Relaxed structures from a DFT study of CH2 on N's site in free-standing monolayer h-BN

They can include metastable forms and reference structures, such as a clean host or a free molecule. Learned potentials proposed many of the starting structures, and made any amorphous part.

A slab (B81CH2N80, net moment 1 μB), relaxed in HSE06:
164
Lattice="22.4557 0 0 -11.2278 19.4472 0 0 0 16" pbc="T T F"
H 10.179 18.848 6.353
N 10.01 18.75 7.391
B 9.98 -0.001 7.725
B 12.474 0 7.708
B 14.968 0.002 7.712
B 17.46 0.008 7.726
B 19.937 0.03 7.701
N 9.979 1.44 7.729
N 12.472 1.441 7.702
N 14.965 1.443 7.699
N 17.455 1.446 7.714
B 11.224 2.161 7.713
B 13.717 2.163 7.696
B 16.207 2.167 7.704
N 11.224 3.602 7.712
N 13.718 3.603 7.691
N 16.211 3.606 7.703
B 9.977 4.322 7.735
B 12.47 4.323 7.699
B 14.963 4.326 7.693
B 17.456 4.329 7.734
N 9.978 5.762 7.736
N 12.472 5.763 7.698
N 14.966 5.765 7.691
N 17.461 5.767 7.727
B 11.224 6.483 7.716
B 13.719 6.485 7.692
B 16.214 6.486 7.702
N -3.743 7.925 7.737
N 11.226 7.924 7.717
N 13.721 7.924 7.691
N 16.217 7.925 7.695
B -4.99 8.645 7.708
B 9.979 8.644 7.74
B 12.474 8.644 7.703
B 14.969 8.644 7.688
N -4.987 10.083 7.697
N -2.491 10.082 7.735
N 9.98 10.084 7.745
N 12.475 10.084 7.704
N 14.972 10.083 7.685
B -6.235 10.803 7.686
B -3.739 10.803 7.709
B -1.244 10.802 7.748
B 11.228 10.804 7.727
B 13.724 10.803 7.692
N -6.232 12.241 7.682
N -3.737 12.242 7.699
N -1.242 12.243 7.73
N 11.23 12.244 7.733
N 13.727 12.242 7.692
B -7.48 12.961 7.686
B -4.985 12.962 7.69
B -2.49 12.963 7.711
B 0.005 12.964 7.738
B 12.479 12.963 7.713
N -7.476 14.398 7.691
N -4.983 14.402 7.695
N -2.489 14.403 7.708
N 0.005 14.405 7.726
N 2.5 14.406 7.748
N 12.482 14.401 7.717
B -8.722 15.118 7.707
B -6.231 15.122 7.705
B -3.737 15.123 7.708
B -1.243 15.124 7.716
B 1.252 15.125 7.732
B 11.236 15.122 7.746
N -8.716 16.552 7.734
N -6.229 16.561 7.74
N -3.737 16.564 7.724
N -1.243 16.565 7.716
N 1.252 16.566 7.722
N 3.748 16.568 7.736
N 6.246 16.572 7.749
N 11.24 16.561 7.744
B -4.985 17.283 7.75
B -2.492 17.285 7.725
B 0.003 17.286 7.717
B 2.498 17.287 7.723
B 4.994 17.289 7.737
B 7.494 17.287 7.743
N -2.494 18.725 7.736
N 0.001 18.727 7.714
N 2.496 18.728 7.712
N 4.992 18.73 7.725
N 7.492 18.737 7.72
N 7.485 1.438 7.783
N 19.941 1.452 7.803
B 6.237 2.157 7.832
B 8.731 2.159 7.757
B 18.692 2.174 7.76
N 6.237 3.599 7.838
N 8.731 3.6 7.761
N 18.701 3.61 7.781
B 7.483 4.32 7.797
B 19.949 4.333 7.847
N -2.501 5.769 7.81
N 7.484 5.761 7.793
B -3.747 6.487 7.755
B -1.248 6.481 7.849
B 6.237 6.481 7.82
B 8.73 6.482 7.763
N -1.246 7.921 7.806
N 3.744 7.922 7.843
N 6.238 7.923 7.808
N 8.732 7.923 7.761
B -2.493 8.642 7.758
B 0.002 8.641 7.814
B 2.496 8.641 7.834
B 4.991 8.643 7.818
B 7.485 8.643 7.783
N 0.003 10.082 7.78
N 2.498 10.083 7.804
N 4.992 10.084 7.803
N 7.486 10.085 7.782
B 1.251 10.803 7.782
B 3.745 10.804 7.796
B 6.24 10.805 7.792
B 8.734 10.805 7.768
N 1.252 12.244 7.76
N 3.747 12.245 7.781
N 6.242 12.247 7.789
N 8.735 12.246 7.776
B 2.499 12.965 7.763
B 4.994 12.967 7.782
B 7.49 12.968 7.788
B 9.984 12.966 7.762
N 4.996 14.409 7.771
N 7.491 14.411 7.793
N 9.985 14.407 7.775
B 3.747 15.127 7.752
B 6.244 15.128 7.774
B 8.741 15.13 7.795
N 8.743 16.577 7.791
B -9.958 17.271 7.792
B -7.477 17.28 7.782
B 10.001 17.277 7.771
N -4.99 18.724 7.784
B -6.24 19.442 7.846
B -3.743 19.445 7.767
N 4.993 1.436 7.877
B 4.99 4.318 7.883
N -0.002 5.756 7.928
N 2.496 5.761 7.921
N 4.99 5.76 7.862
B 1.248 6.479 7.904
B 3.743 6.481 7.875
N 1.248 7.92 7.851
N -7.487 18.72 7.87
B 3.746 2.154 7.96
N -1.27 3.612 7.98
N 3.744 3.598 7.952
B -0.003 4.315 8.014
B 2.498 4.32 7.982
N -9.978 18.686 7.984
B -8.742 19.429 7.988
N 2.504 1.434 8.062
B 21.16 2.179 8.08
N 1.253 3.6 8.079
B 1.272 2.16 8.212
B 11.197 19.334 8.211
C -0.049 1.406 8.549
H -0.098 1.536 9.647

A slab (B81CH2N80, charge -1), relaxed in HSE06:
164
Lattice="22.4557 0 0 -11.2278 19.4472 0 0 0 16" pbc="T T F"
H 0.822 1.915 6.412
B 1.157 2.108 7.592
N 3.734 3.596 7.806
B 4.967 4.308 7.843
B 12.477 0 7.95
N 2.511 1.414 7.851
N 4.995 1.432 7.936
N 7.487 1.436 7.94
N 9.98 1.438 7.936
N 12.475 1.44 7.939
B 3.717 2.139 7.857
B 6.228 2.153 7.913
B 8.727 2.157 7.923
B 11.225 2.159 7.931
N 1.233 3.628 7.851
N 6.232 3.596 7.868
N 8.729 3.598 7.898
N 11.225 3.6 7.923
B 2.464 4.31 7.856
B 7.472 4.314 7.878
B 9.973 4.318 7.908
B 12.471 4.32 7.943
N 2.49 5.77 7.935
N 4.983 5.76 7.867
N 7.479 5.759 7.873
N 9.976 5.76 7.908
B 3.731 6.477 7.912
B 6.225 6.475 7.877
B 8.724 6.477 7.895
B 11.222 6.479 7.937
N 3.739 7.926 7.938
N 6.233 7.921 7.897
N 8.728 7.92 7.907
B 4.984 8.64 7.921
B 7.478 8.639 7.906
B 9.975 8.64 7.936
N 4.988 10.085 7.933
N 7.482 10.082 7.92
B 6.235 10.803 7.928
B 8.729 10.801 7.941
N 6.237 12.244 7.936
B 4.991 12.966 7.947
B 7.484 12.964 7.948
N 4.992 14.407 7.95
B 2.5 0.012 8.03
B 9.981 -0.002 7.964
B 14.975 0.001 7.96
B 17.473 0.003 8.02
N 14.968 1.441 7.963
N 17.46 1.443 8.027
B 13.722 2.16 7.951
B 16.218 2.162 7.997
N 13.719 3.601 7.957
N 16.213 3.603 8.01
B 0.013 4.32 8.029
B 14.968 4.321 7.99
N 12.471 5.761 7.955
N 14.966 5.763 8.008
B 1.245 6.483 8
B 13.719 6.481 7.991
B 16.216 6.483 8.043
N 1.246 7.933 8.016
N 11.224 7.921 7.953
N 13.719 7.922 8.011
B 2.493 8.644 7.981
B 12.472 8.641 7.992
B 14.968 8.643 8.048
N 2.495 10.089 7.99
N 9.977 10.081 7.953
N 12.473 10.081 8.011
B 1.248 10.807 8.025
B 3.742 10.805 7.961
B 11.225 10.802 7.99
B 13.721 10.802 8.048
N 1.249 12.249 8.022
N 3.743 12.247 7.963
N 8.731 12.241 7.955
N 11.227 12.24 8.006
B 0.002 12.967 8.048
B 2.497 12.967 7.988
B 9.979 12.963 7.988
B 12.475 12.963 8.041
N 0.004 14.407 8.034
N 2.497 14.408 7.98
N 7.484 14.403 7.961
N 9.98 14.399 8.008
B -1.244 15.126 8.049
B 1.25 15.127 7.998
B 3.745 15.128 7.961
B 6.241 15.129 7.959
B 8.734 15.125 7.995
B 11.23 15.123 8.05
N -1.243 16.565 8.024
N 1.251 16.567 7.981
N 3.745 16.568 7.958
N 6.24 16.568 7.974
N 8.732 16.56 8.025
B -2.492 17.286 8.027
B 0.003 17.287 7.99
B 2.499 17.288 7.962
B 4.995 17.289 7.967
B 7.492 17.291 8.019
N -4.982 18.721 8.018
N -2.49 18.724 7.992
N 0.003 18.726 7.965
N 2.497 18.727 7.952
N 4.993 18.728 7.975
B -6.238 19.445 8.001
B -3.743 19.444 7.983
B 18.711 2.166 8.092
N 18.703 3.609 8.091
B -2.496 4.332 8.104
B 17.464 4.324 8.051
N -2.503 5.777 8.078
N -0.004 5.778 8.054
N 17.46 5.768 8.057
B -3.744 6.488 8.075
B -1.245 6.486 8.079
N -3.746 7.931 8.09
N -1.249 7.933 8.084
N 16.214 7.925 8.063
B -4.991 8.645 8.087
B -2.494 8.647 8.095
B 0.001 8.646 8.056
N -4.991 10.086 8.104
N -2.495 10.089 8.103
N 0.001 10.091 8.061
N 14.969 10.083 8.068
B -6.238 10.804 8.094
B -3.742 10.806 8.109
B -1.246 10.807 8.085
N -6.236 12.242 8.104
N -3.74 12.246 8.113
N -1.245 12.248 8.082
N 13.723 12.24 8.062
B -7.484 12.963 8.087
B -4.988 12.965 8.11
B -2.492 12.966 8.095
N -7.48 14.398 8.09
N -4.985 14.402 8.104
N -2.49 14.406 8.083
N 12.477 14.397 8.056
B -8.729 15.122 8.075
B -6.234 15.124 8.096
B -3.739 15.126 8.086
N -8.723 16.551 8.078
N -6.229 16.559 8.085
N -3.736 16.563 8.063
N 11.23 16.553 8.09
B -9.972 17.28 8.104
B -7.48 17.286 8.08
B -4.987 17.285 8.058
B 9.984 17.282 8.091
N -7.474 18.715 8.056
N 7.491 18.73 8.062
B 19.976 0.009 8.157
N 19.947 1.452 8.186
N -1.266 3.625 8.155
N -9.969 18.699 8.155
N 9.984 18.709 8.185
B -1.263 2.191 8.332
B -11.209 19.419 8.332
C 0.05 1.469 8.604
H 0.472 1.713 9.588

A slab (B81CH2N80, charge +1), relaxed in rev-vdW-DF2:
164
Lattice="22.5838 0 0 -11.2919 19.5581 0 0 0 16" pbc="T T F"
H 10.174 18.936 6.43
N 10.054 18.843 7.459
B 10.039 17.309 7.639
B 12.542 0.003 7.744
B 15.044 0.005 7.735
B 17.541 0.012 7.736
B 20.015 0.044 7.716
N 12.543 1.45 7.743
N 15.047 1.452 7.734
N 17.549 1.454 7.747
B 13.79 2.178 7.737
B 16.289 2.184 7.742
N 13.795 3.625 7.737
N 16.301 3.627 7.749
B 12.541 4.35 7.744
B 15.044 4.353 7.741
N 12.544 5.797 7.743
N 15.051 5.798 7.742
B 13.796 6.522 7.739
N 11.291 7.968 7.748
N 13.799 7.969 7.737
N 16.308 7.971 7.748
B 12.545 8.69 7.738
B 15.053 8.693 7.738
N 10.037 10.139 7.749
N 12.546 10.139 7.733
N 15.055 10.141 7.734
B -6.273 10.864 7.74
B 11.292 10.857 7.736
B 13.802 10.86 7.73
N -6.272 12.313 7.736
N 8.782 12.31 7.744
N 11.292 12.309 7.728
N 13.802 12.311 7.725
B -7.525 13.032 7.729
B -5.016 13.037 7.746
B 7.526 13.028 7.746
B 10.037 13.022 7.729
B 12.549 13.025 7.723
N -7.526 14.484 7.731
N -5.018 14.488 7.749
N 5.022 14.489 7.744
N 7.528 14.483 7.731
N 10.038 14.48 7.714
N 12.549 14.479 7.718
B -8.775 15.197 7.726
B -6.268 15.209 7.749
B 3.763 15.211 7.745
B 6.271 15.206 7.728
B 8.78 15.187 7.714
B 11.297 15.183 7.709
N 11.295 16.648 7.689
N -8.779 16.654 7.742
N 3.766 16.663 7.736
N 6.278 16.665 7.711
N 8.784 16.654 7.682
B -10.018 17.362 7.742
B 2.506 17.387 7.742
B 5.011 17.387 7.726
B 7.518 17.381 7.692
N 2.507 18.835 7.738
N 5.014 18.837 7.732
N 7.525 18.841 7.709
B 7.535 0.002 7.801
B 10.038 0.002 7.766
N 7.534 1.45 7.811
N 10.038 1.45 7.768
N 20.047 1.461 7.839
B 6.287 2.178 7.846
B 8.787 2.176 7.79
B 11.289 2.176 7.754
B 18.783 2.195 7.797
N 6.279 3.624 7.85
N 8.784 3.623 7.791
N 11.29 3.623 7.754
N 18.805 3.631 7.818
B 7.533 4.35 7.816
B 10.037 4.349 7.77
B 17.548 4.359 7.778
N -2.516 5.801 7.844
N 7.53 5.797 7.81
N 10.037 5.796 7.767
N 17.558 5.801 7.774
B 6.278 6.522 7.829
B 8.784 6.52 7.784
B 11.29 6.52 7.752
B 16.303 6.525 7.753
B 18.812 6.528 7.798
N -3.766 7.971 7.786
N -1.255 7.966 7.841
N 3.766 7.97 7.848
N 6.275 7.969 7.812
N 8.783 7.968 7.776
B -5.022 8.695 7.761
B -2.51 8.694 7.803
B 0.001 8.693 7.843
B 2.511 8.693 7.845
B 5.021 8.693 7.82
B 7.529 8.69 7.787
B 10.037 8.689 7.757
N -5.019 10.142 7.753
N -2.509 10.141 7.785
N 0.001 10.14 7.814
N 2.51 10.141 7.817
N 5.02 10.141 7.8
N 7.528 10.14 7.774
B -3.763 10.865 7.764
B -1.254 10.866 7.792
B 1.256 10.865 7.806
B 3.765 10.865 7.799
B 6.273 10.861 7.779
B 8.782 10.858 7.756
N -3.763 12.314 7.756
N -1.253 12.314 7.776
N 1.256 12.314 7.785
N 3.766 12.315 7.778
N 6.274 12.313 7.763
B -2.508 13.038 7.764
B 0.001 13.038 7.775
B 2.51 13.038 7.774
B 5.018 13.036 7.762
N -2.508 14.488 7.76
N 0.002 14.488 7.764
N 2.512 14.489 7.758
B -3.761 15.211 7.76
B -1.253 15.212 7.762
B 1.255 15.212 7.757
N -6.272 16.661 7.774
N -3.762 16.661 7.772
N -1.253 16.661 7.761
N 1.256 16.661 7.75
B -7.517 17.383 7.793
B -5.012 17.385 7.788
B -2.506 17.386 7.771
B 0 17.386 7.755
N -5.014 18.834 7.814
N -2.507 18.834 7.778
N 0 18.834 7.753
B 2.537 0.007 7.941
B 5.034 0.004 7.857
N 5.032 1.45 7.879
B 3.791 2.182 7.944
N 3.775 3.626 7.942
B 5.03 4.352 7.885
B 20.058 4.363 7.871
N -0.001 5.79 7.94
N 2.515 5.8 7.92
N 5.023 5.798 7.865
B -1.256 6.522 7.876
B 1.258 6.521 7.913
B 3.77 6.525 7.878
N 1.255 7.966 7.869
N -10.026 18.815 7.859
N -7.522 18.834 7.866
N 2.535 1.453 8.023
N -1.276 3.631 7.984
B 0.001 4.349 8.014
B 2.525 4.358 7.971
B -11.233 19.534 7.97
B 21.277 2.203 8.071
N 1.269 3.63 8.063
B 1.307 2.197 8.17
C -0.023 1.419 8.453
H -0.04 1.364 9.57

A slab (B81CH2N80, net moment 1 μB), relaxed in rev-vdW-DF2:
164
Lattice="22.5838 0 0 -11.2919 19.5581 0 0 0 16" pbc="T T F"
H 0.737 1.875 6.453
B 1.237 2.163 7.576
B 10.039 -0.001 7.841
N 2.522 1.438 7.762
N 5.024 1.445 7.84
N 7.53 1.447 7.84
N 10.038 1.448 7.842
B 3.767 2.165 7.803
B 6.275 2.17 7.838
B 8.783 2.172 7.84
B 11.292 2.173 7.845
N 1.252 3.639 7.763
N 3.759 3.619 7.793
N 6.271 3.62 7.83
N 8.781 3.621 7.839
N 11.29 3.621 7.843
B 5.016 4.345 7.818
B 7.526 4.345 7.835
B 10.035 4.345 7.84
B 12.544 4.346 7.846
B 2.504 4.353 7.803
N 2.508 5.801 7.841
N 5.016 5.794 7.83
N 7.525 5.794 7.835
N 10.035 5.794 7.838
N 12.544 5.795 7.841
B 1.252 6.524 7.842
B 3.762 6.522 7.838
B 6.271 6.519 7.835
B 8.78 6.518 7.837
B 11.289 6.518 7.838
B 13.798 6.52 7.841
B 16.306 6.522 7.849
N -3.768 7.974 7.839
N -1.257 7.974 7.847
N 1.253 7.972 7.838
N 3.763 7.971 7.84
N 6.271 7.967 7.839
N 8.78 7.966 7.838
N 11.29 7.967 7.836
N 13.799 7.968 7.834
N 16.308 7.97 7.835
B -5.022 8.695 7.833
B -2.512 8.697 7.839
B -0.002 8.697 7.839
B 2.509 8.695 7.838
B 5.018 8.694 7.839
B 7.526 8.691 7.84
B 10.035 8.691 7.838
B 12.544 8.691 7.834
B 15.053 8.693 7.832
N -5.02 10.143 7.827
N -2.51 10.144 7.831
N 0 10.145 7.834
N 2.509 10.144 7.837
N 5.018 10.142 7.841
N 7.527 10.14 7.843
N 10.036 10.139 7.841
N 12.545 10.139 7.834
N 15.055 10.14 7.828
B -6.274 10.865 7.827
B -3.765 10.867 7.828
B -1.255 10.868 7.831
B 1.255 10.868 7.835
B 3.764 10.867 7.84
B 6.273 10.866 7.845
B 8.781 10.864 7.846
B 11.29 10.863 7.841
B 13.8 10.863 7.832
N -6.272 12.313 7.828
N -3.763 12.315 7.827
N -1.254 12.316 7.83
N 1.256 12.317 7.835
N 3.765 12.316 7.844
N 13.801 12.311 7.836
B -7.527 13.034 7.834
B -5.018 13.037 7.828
B -2.508 13.039 7.828
B 0.001 13.04 7.833
B 2.511 13.041 7.841
B 12.547 13.034 7.849
N -7.525 14.482 7.84
N -5.016 14.485 7.831
N -2.507 14.488 7.83
N 0.002 14.489 7.835
N 2.511 14.489 7.847
B -6.271 15.208 7.839
B -3.762 15.21 7.832
B -1.253 15.212 7.833
B 1.257 15.213 7.843
N -6.27 16.656 7.847
N -3.761 16.659 7.835
N -1.252 16.661 7.836
N 1.257 16.662 7.848
B -5.016 17.382 7.84
B -2.507 17.384 7.836
B 0.002 17.385 7.842
N -5.016 18.83 7.838
N -2.507 18.833 7.838
N 0.002 18.834 7.844
B -6.27 19.554 7.841
B -3.762 19.556 7.838
B 12.548 0 7.854
B 15.058 0.001 7.889
N 12.546 1.449 7.853
N 15.054 1.45 7.884
B 13.8 2.174 7.864
B 16.307 2.175 7.907
N 13.799 3.622 7.856
N 16.306 3.624 7.89
B 15.052 4.348 7.864
B -0.006 4.354 7.88
B 17.559 4.351 7.902
B 20.063 4.361 7.942
N -2.517 5.806 7.875
N -0.005 5.802 7.861
N 15.052 5.796 7.85
N 17.56 5.799 7.867
B -3.77 6.527 7.858
B -1.259 6.526 7.865
N 6.273 12.314 7.852
N 8.782 12.312 7.856
N 11.291 12.311 7.85
B 5.02 13.04 7.853
B 7.528 13.037 7.863
B 10.037 13.035 7.864
N 5.021 14.489 7.866
N 7.528 14.486 7.884
N 10.037 14.482 7.89
N 12.548 14.481 7.866
B -8.779 15.203 7.858
B 3.766 15.214 7.863
B 6.275 15.213 7.888
B 8.783 15.208 7.907
B 11.293 15.204 7.901
N -8.777 16.649 7.874
N 3.767 16.662 7.875
N 6.277 16.663 7.917
B -7.524 17.377 7.864
B 2.512 17.386 7.863
B 5.022 17.387 7.904
B 12.553 17.367 7.941
N -7.524 18.826 7.86
N 2.512 18.835 7.866
N 5.022 18.836 7.917
B -8.779 19.55 7.879
B 17.569 0.003 7.962
N 17.561 1.452 7.952
B 18.811 2.18 8
N -1.27 3.642 8.015
N 18.812 3.63 7.955
N 11.294 16.65 7.954
N 8.783 16.655 7.952
B 7.532 17.387 7.962
B 10.039 17.374 7.999
N -10.027 18.811 8.014
N 7.535 18.838 8.011
B 20.082 0.005 8.099
N 20.062 1.462 8.114
N 10.043 18.817 8.113
B 21.298 2.212 8.233
B 11.31 19.511 8.232
C 0.026 1.464 8.55
H 0.444 1.705 9.547

A slab (B81CH2N80, charge -1), relaxed in rev-vdW-DF2:
164
Lattice="22.5838 0 0 -11.2919 19.5581 0 0 0 16" pbc="T T F"
H 0.815 1.919 6.403
B 1.16 2.118 7.588
N 2.522 1.423 7.841
B 3.737 2.152 7.833
N 1.239 3.646 7.84
N 3.754 3.616 7.781
N 6.267 3.617 7.83
N 8.779 3.619 7.847
B 2.477 4.334 7.833
B 4.995 4.332 7.809
B 7.515 4.339 7.833
B 10.03 4.342 7.847
N 5.011 5.792 7.829
N 7.522 5.792 7.827
N 10.033 5.792 7.84
B 6.26 6.512 7.833
B 8.773 6.514 7.834
B 11.286 6.516 7.848
N 6.269 7.966 7.846
N 8.778 7.965 7.84
N 11.288 7.966 7.849
B 7.521 8.688 7.847
B 10.032 8.689 7.849
B 10.038 -0.001 7.879
B 12.549 0 7.888
B 15.061 0.001 7.932
N 5.022 1.44 7.897
N 7.529 1.444 7.878
N 10.038 1.447 7.869
N 12.547 1.448 7.883
N 15.055 1.449 7.93
B 6.263 2.166 7.868
B 8.777 2.169 7.863
B 11.29 2.171 7.869
B 13.801 2.173 7.901
N 11.289 3.62 7.86
N 13.798 3.622 7.892
B 12.543 4.344 7.869
B 15.055 4.346 7.914
N 2.504 5.802 7.896
N 12.543 5.794 7.861
N 15.052 5.796 7.9
B 1.252 6.52 7.941
B 3.752 6.514 7.867
B 13.799 6.518 7.875
B 16.31 6.52 7.917
N -3.767 7.976 7.936
N 1.253 7.978 7.927
N 3.761 7.971 7.877
N 13.798 7.967 7.869
N 16.308 7.97 7.901
B -5.019 8.695 7.912
B -2.508 8.696 7.937
B 0 8.696 7.936
B 2.507 8.694 7.898
B 5.013 8.69 7.862
B 12.543 8.691 7.861
B 15.055 8.692 7.883
N -5.019 10.144 7.901
N -2.509 10.147 7.915
N 0 10.149 7.913
N 2.509 10.147 7.89
N 5.017 10.143 7.868
N 7.525 10.14 7.86
N 10.034 10.139 7.862
N 12.544 10.139 7.87
N 15.055 10.141 7.883
B -6.273 10.866 7.894
B -3.763 10.867 7.905
B -1.253 10.869 7.908
B 1.256 10.869 7.896
B 3.763 10.867 7.878
B 6.271 10.865 7.869
B 8.779 10.864 7.87
B 11.289 10.864 7.876
B 13.8 10.865 7.883
N -6.271 12.313 7.902
N -3.761 12.316 7.9
N -1.252 12.318 7.895
N 1.257 12.319 7.886
N 3.765 12.318 7.88
N 6.273 12.315 7.883
N 8.781 12.312 7.893
N 11.291 12.311 7.902
N 13.802 12.311 7.902
B -7.526 13.038 7.913
B -5.016 13.039 7.906
B -2.507 13.04 7.897
B 0.003 13.041 7.888
B 2.511 13.042 7.883
B 5.02 13.041 7.887
B 7.528 13.039 7.901
B 10.036 13.038 7.916
B 12.547 13.038 7.919
N -7.523 14.481 7.938
N -5.014 14.485 7.917
N -2.505 14.488 7.896
N 0.004 14.49 7.883
N 2.513 14.491 7.885
N 5.021 14.49 7.903
N 7.528 14.486 7.931
B -6.27 15.211 7.939
B -3.761 15.212 7.909
B -1.251 15.213 7.888
B 1.258 15.214 7.884
B 3.768 15.215 7.9
B 6.277 15.216 7.932
N -3.757 16.657 7.915
N -1.249 16.66 7.887
N 1.259 16.662 7.886
N 3.768 16.663 7.913
B -5.015 17.384 7.937
B -2.506 17.384 7.897
B 0.003 17.385 7.883
B 2.514 17.387 7.9
B 5.024 17.388 7.948
N -5.011 18.827 7.929
N -2.504 18.831 7.891
N 0.004 18.833 7.881
N 2.513 18.834 7.903
B -6.274 19.555 7.942
B -3.764 19.555 7.899
B 2.515 0.012 8.01
B 17.574 0.004 8.019
N 17.561 1.451 8.018
B 16.312 2.174 7.966
N 16.306 3.624 7.956
B 0.013 4.345 8.009
B 17.565 4.349 7.989
N -2.516 5.809 7.999
N -0.004 5.811 8.003
N 17.56 5.8 7.955
B -3.764 6.524 7.962
B -1.252 6.524 7.995
N -1.257 7.979 7.96
N 10.037 14.483 7.957
N 12.549 14.481 7.957
B -8.778 15.21 7.965
B 8.784 15.212 7.967
B 11.294 15.211 7.991
N -8.774 16.647 8.002
N -6.265 16.654 7.962
N 6.277 16.663 7.964
N 8.783 16.655 8.019
B -7.523 17.385 7.997
B 7.535 17.391 8.019
N -7.516 18.822 8.005
N 5.023 18.836 7.964
B 18.82 2.178 8.082
N -1.272 3.645 8.143
N 18.811 3.63 8.058
B -2.509 4.356 8.064
N 11.294 16.649 8.06
B -10.028 17.38 8.066
B 10.042 17.383 8.083
N -10.026 18.807 8.144
N 7.535 18.838 8.071
B 20.091 0.009 8.168
N 20.063 1.462 8.193
N 10.043 18.817 8.193
B -1.266 2.204 8.34
B -11.271 19.533 8.341
C 0.052 1.479 8.613
H 0.495 1.736 9.597
